Calculated properties

According to r²SCAN, Ti₂₆Ta₃Nb₃N₃₂ [R3m, no. 160] has a shear modulus of 189 GPa and an elastic modulus of 468 GPa.

According to r²SCAN, BiVO4 [Pbcn] has a shear modulus of 37 GPa and an elastic modulus of 97 GPa.

According to r²SCAN, Sr₂Pt [Pnma, no. 62] has a shear modulus of 11 GPa and an elastic modulus of 29 GPa.

According to r²SCAN+rVV10, Na₂LaInPb₄ [I4/mmm, no. 139] has a shear modulus of 17 GPa and an elastic modulus of 45 GPa.

According to r²SCAN, Ti₃Au₃C₂ [R3̄m, no. 166] has a shear modulus of 72 GPa and an elastic modulus of 188 GPa.

According to r²SCAN, Gd₃Ga₅O₁₂ [Ia3̄d, no. 230] has a shear modulus of 87 GPa and an elastic modulus of 223 GPa. Experimentally, it has a shear modulus of 88.41 GPa (garnet, single crystal, 293 K, Hill average of single-crystal constants, adiabatic, ultrasonic pulse) and a Young's modulus of 222 GPa (garnet).

At the r²SCAN+D4 level, La₆(NH₂)₂As₅ [P2₁/c, no. 14] shows a shear modulus of 26 GPa and an elastic modulus of 63 GPa.

At the r²SCAN level, WSb₂O₆ [P2₁/c, no. 14] shows a shear modulus of 36 GPa and an elastic modulus of 88 GPa.

At the r²SCAN+rVV10 level, AlSbO₄ [P2₁2₁2, no. 18] shows a shear modulus of 128 GPa and an elastic modulus of 323 GPa.

At the r²SCAN level, CsAlAs₂Se₅ [P1, no. 1] shows a shear modulus of 7 GPa and an elastic modulus of 18 GPa.

According to GGA-PBEsol, Na₆O(SO₄)₂ [Fm3̄m, no. 225] has a shear modulus of 22 GPa and an elastic modulus of 56 GPa.

At the r²SCAN level, SnO₂ [Pnma, no. 62] shows a shear modulus of 53 GPa and an elastic modulus of 129 GPa. In the lab, SnO2 (P42/mnm) shows a Young's modulus of 230 GPa (typical, dense ceramic). In the lab, SnO2 (rutile, P42/mnm) shows a shear modulus of 101.67 GPa (298 K, Hill average from single-crystal constants, ultrasonic pulse).

According to GGA-PBEsol, KNa₂SbO₄ [P2/c, no. 13] has a shear modulus of 43 GPa and an elastic modulus of 106 GPa.

According to r²SCAN, Ba₅O₄ [I4/m, no. 87] has a shear modulus of 29 GPa and an elastic modulus of 72 GPa.

According to r²SCAN+rVV10, Sc₂Sn₃Br₁₂ [P2₁/m, no. 11] has a shear modulus of 6 GPa and an elastic modulus of 16 GPa.

At the r²SCAN level, Na₃Ti₁₄N₁₈ [P3̄1m, no. 162] shows a shear modulus of 106 GPa and an elastic modulus of 264 GPa.